First-principles data

The reaction O-H* + SiH(NMe2)3 → O-Si(NMe2)3* + H2 (first ligand exchange) on α-cristobalite SiO2(101) with 4.9 single silanols per nm² (1.63 nm² cell) was studied in r2SCAN+rVV10 (remark: not checked against measurements), where its adsorption energy before reaction (negative if bound) equals -0.99 eV, its reaction energy ΔE, separated reactants → separated products equals -1.91 eV, its ΔE_rxn from the separated reactants to the adsorbed products, prior to desorption equals -1.96 eV and its desorption energy of the gaseous product equals 0.05 eV.
The reaction PH2C(CH3)3(g) → PHC(CH3)3* + H* (dissociative adsorption) at the two atoms of one dimer (bare Si and bare Si) on clean Si(001)-2×1 (2.36 nm² cell) was studied in RPBE//r2SCAN+rVV10 (remark: not checked against measurements), where its adsorption energy before reaction (negative if bound) equals -0.74 eV and its overall reaction energy, from the separated reactants to the product equals -1.36 eV.